Calculated properties

1. MoO2Cl* dissociation to MoO2* + Cl* at the (111) surface of molybdenum: optB88-vdW//rev-vdW-DF2 (remark: this method puts whole depositions too far uphill) reaction energy E_rxn, non-interacting separate adsorbates -0.07 eV
2. CH3CNCH3* dissociation to CH3NCCH2* + H* at the (10-11) surface of ruthenium: rev-vdW-DF2 (remark: not checked against measurements) reaction energy E_rxn, non-interacting separate adsorbates -0.29 eV
3. bare W(110) slab, reaction SiMe2(NMe2)2 → C6H17N2Si* + H* (by C-H scission; SiMe2(NMe2)2 = bis(dimethylamino)dimethylsilane), 1.13 nm² of surface per supercell: r2SCAN+rVV10 (remark: not checked against measurements) adsorbed-product state energy with respect to the isolated reactants -2.44 eV
4. elementary step Ta(NH)Br3* → Ta(NH)Br2* + Br* on the N-terminated (10-11) surface of ε-phase TaN: rev-vdW-DF2 (remark: this method puts whole depositions too far uphill) reaction energy E_rxn, non-interacting separate adsorbates -1.05 eV
5. amorphous Si3N4, surface groups: 4.3 NH2/nm² + 4.3 NH/nm², reaction [C5H7O2]* + HfCp2Cl2 → Cl* + [C5H7O2]Hf(C5H5)2Cl (HfCp2Cl2 = dichlorobis(cyclopentadienyl)hafnium) at a full inhibitor layer of acetylacetone (enol) (bound by Hacac + NH2* → C5H7O2* + NH3; 3.4 per nm²), less one molecule per cell,, 1.16 nm² of surface per supercell: rev-vdW-DF2//r2SCAN+rVV10 (remark: not checked against measurements; a spectator ligand has slipped on or left its metal; its edge-sharing tetrahedra may be unusually reactive; one patch of a glass that a learned potential made; the slab has a lower form) adsorbed-product state energy with respect to the isolated reactants -0.36 eV
6. amorphous SiO2 surface bearing 4.1 OH groups per nm², reaction O-H* + Ru(C6H6)(chd) → O-Ru(C6H6)(chd·H)* (Ru(C6H6)(chd) = (benzene)(1,3-cyclohexadiene)ruthenium) at a full inhibitor layer of (dimethylamino)trimethylsilane (bound by SiMe3(NMe2) + H* → SiC3H9* + C2H7N; 2.8 per nm²), less one molecule per cell,, 1.45 nm² of surface per supercell: ωB97M-V//r2SCAN+rVV10 (remark: not checked against measurements; one patch of a glass that a learned potential made; the slab has a lower form) adsorbed-product state energy with respect to the isolated reactants -0.20 eV
7. reaction Rh(chd)* + O* → Rh* + cyclo[CH(O)CHCH2CH2CHCH]* on Rh(211), chd: 1,3-cyclohexadiene: rev-vdW-DF2 (remark: this method puts whole depositions too far uphill) reaction energy E_rxn, non-interacting separate adsorbates 1.35 eV
8. *SiBr2Cl2 → *SiBrCl2 + *Br on C54-TiSi2(111) (Si-terminated): rev-vdW-DF2 (remark: not checked against measurements) reaction energy E_rxn, non-interacting separate adsorbates -0.98 eV